BEEF-vdW gives HfZrSn (#129) a DOS near EF (about ±0.2 eV) of 0.770 states/eV per atom.
DFT (PBEsol) predicts that CaAg5 (#216) has a DOS near EF (about ±0.2 eV) of 0.443 states/eV per atom, a Hill shear modulus of 24.90 GPa, a VRH Young's modulus of 68.05 GPa, a second-order elastic constant C11 of 110.2 GPa, a second-order elastic constant C12 of 72.36 GPa and a second-order elastic constant C44 of 29.91 GPa.
DFT (r2SCAN) predicts that RhPt2Zn (#65) has a DOS near EF (about ±0.2 eV) of 0.726 states/eV per atom and a ⟨vF⟩ of 5.434 10⁵ m/s.
DFT (PBEsol) gives ordered Ta0.5Nb0.5C (#59) a DOS near EF (about ±0.2 eV) of 0.322 states/eV per atom.
DFT (r2SCAN) predicts that Ta4ZnGeC2 (#187) has a DOS near EF (about ±0.2 eV) of 0.389 states/eV per atom.
DFT (PBEsol) predicts that Mg2La3Zn (Cmmm) (remark: doubtful: the average over energy may be far from the value at the Fermi level itself, and can even change the other way) has a DOS near EF (about ±0.2 eV) of 1.038 states/eV per atom.
hybrid DFT (HSE06) predicts that Cu2Ge (P-62m) has a DOS near EF (about ±0.2 eV) of 0.209 states/eV per atom.
DFT (r2SCAN) gives Ba3AlO (#221) a DOS near EF (about ±0.2 eV) of 0.960 states/eV per atom, a direction-averaged ωp of 3.136 eV and a ⟨ρλ⟩ (orientational average) of 16.54 10⁻¹⁶ Ω m².
hybrid DFT (HSE06) gives RuNi (#59) a DOS near EF (about ±0.2 eV) of 0.739 states/eV per atom and a ⟨vF⟩ of 4.777 10⁵ m/s.
SOGGA predicts that AlB2 (P6/mmm) has a DOS near EF (about ±0.2 eV) of 0.123 states/eV per atom.
DFT (PBEsol) predicts that Al2TaC3 (#164) has a DOS near EF (about ±0.2 eV) of 0.304 states/eV per atom.
optB86b-vdW predicts that Sc4Zr2Bi2ON (#139) has a DOS near EF (about ±0.2 eV) of 0.876 states/eV per atom.